First-principles data

[SevenNet-0 (machine-learned potential)] LaO2 (Immm), Zr_La defect, 1 in 10: ΔE_sub = -0.37 eV
[HSE] Sr2SiO4 (P21/m), (0 1 0) face, 14.2 Å film: computed band gap = 5.05 eV
[r²SCAN] Ca2Zn4AlGe3 (P-4m2), Ge_Al[0] defect, 40-atom cell: average outward breathing displacement of the defect's nearest neighbours = 0.005 Å, maximum atomic displacement in the host lattice = 0.062 Å
[rev-vdW-DF2] LaPdGe2Si (I4mm), (1 0 0) face, 4.4 Å film: computed band gap = 0.00 eV
[SG4] ZnSn4 (Ccce) (remark: doubtful): density of states within about 0.2 eV of the Fermi energy = 0.407 states/eV per atom
[PET-OMat-S (machine-learned potential)] C40 CrSi2, Mo_Si defect, 1 in 18: ΔE_sub = 1.87 eV
[DFT-LDA] KBaSb (P31m), V_Ba[0] defect, 27-atom cell, from the pure elements (remark: doubtful: it includes the strain energy of another functional's geometry): formation enthalpy = 2.95 eV
[PBE0] CsCeS2 (R-3m), Se_S defect, 1 in 14: computed highest occupied to lowest unoccupied eigenvalue gap = 3.115 eV, net spin magnetisation per cell = 7 μ_B, max. atomic spin moment ms = 0.983 μ_B
[r²SCAN] PtAg2 (P2/m): cell parameter a = 7.022 Å, lattice constant b = 2.825 Å, cell length c = 9.965 Å, mass density = 13.81 g/cm3, mean NN distance = 2.800 Å, lattice angle β of the conventional cell = 91.01 degrees
[HSE] Zr2PtPdCu2In2 (P-4m2): density of states within about 0.4 eV of the Fermi energy = 0.303 states/eV per atom
[sX-LDA] ordered Mg0.5Cd0.5S0.5Se0.5 (Pmn21), (1 1 0) face, 10.8 Å film: electron affinity = 4.13 eV
[HSE] Ag2GaBS4 (C2): cell parameter a = 7.937 Å, lattice constant b = 9.567 Å, cell length c = 5.612 Å, mass density = 4.679 g/cm3, mean NN distance = 2.137 Å, average distance from Ga to its 4 nearest neighbors = 2.296 Å
[vdW-DF2] L12 ScRh3, (3 1 1) face, 7.0 Å film (remark: doubtful: it includes the strain energy of another functional's geometry): E_surf = 1.72 J/m2
[r²SCAN] MgCd2Se3 (Cc): mean atomic volume = 27.9 Å³ per atom
[GGA-PBEsol] VCo4Ga3, (100)-oriented film, about 8 Å thick ({110} on the underlying cubic axes), with Ru for the outermost Co: electron work function = 4.83 eV
[HSE] CaY2Cu6 (P6/mmm), Cu_i[0] defect, 27-atom cell, from the pure elements (remark: doubtful: it includes the strain energy of another functional's geometry): formation enthalpy = 0.72 eV
[SG4] ordered Cs0.5Rb0.5HCl2 (I422), (1 0 0) face, 3.6 Å film: electron affinity = 1.42 eV
[optB86b-vdW] SrCaAu2Sn2 (P-3m1), (11-20) surface, 9.6 Å film (remark: doubtful: it includes the strain energy of another functional's geometry): E_surf = 1.00 J/m2
[r²SCAN] W4Mo2C3 (Cm), Mo_W[0] defect (site 3 of 3), 27-atom cell: density of states within about 0.4 eV of the Fermi energy = 0.558 states/eV per atom
[WC] CoRhAs2 (P21/m), (0 1 0) face, 7.0 Å film (remark: doubtful: it includes the strain energy of another functional's geometry): E_surf = 1.36 J/m2
[r2SCAN+D3(BJ)] YRuIrSi2 (I-4m2), V_Ru[0] defect, 25-atom cell: density of states within about 0.4 eV of the Fermi energy = 0.373 states/eV per atom
[r²SCAN] CsCrI3 (Pbcn), Cl substituting for I (site 1 of 2), 1 in 24 (remark: doubtful: it includes the strain energy of another functional's geometry): ΔE_sub = -0.81 eV
[GGA-PBEsol] scheelite CaWO4, Sc_Ca defect, 1 in 8: net spin magnetisation per cell = 1 μ_B, max. atomic spin moment ms = 0.162 μ_B
[SevenNet-l3i5 (machine-learned potential)] NbCo (P63/mmc): mean atomic volume = 14.2 Å³ per atom